V_O–H complex near the interface of Al<sub>2</sub>O<sub>3</sub> with In-terminated InP(001), 0.1 Å into the amorphous Al2O3 from interface 1, the upper cation-terminated (001) face of InP against Al2O3; HSE06 (remark: one site in one model; shallow levels aren't counted; the passivant doesn't stay bonded at the defect; a nearby site is lower; a lower state of another sort isn't counted; includes a wider rearrangement of the stack); most stable defect charge state with the Fermi energy at the valence-band maximum of InP 3 e; stable charge q at the InP conduction-band edge Fermi level position 1 e
V_P near the interface of a HfO<sub>2</sub> layer on the In-terminated InP(001) surface, 4.9 Å into the InP from interface 2, the lower cation-terminated (001) face of InP against HfO2, at a site bonded to 4 In; HSE06 (remark: one site in one model; shallow levels aren't counted); most stable defect charge state with the Fermi energy at the valence-band maximum of InP 1 e; stable charge q at the InP conduction-band edge Fermi level position -1 e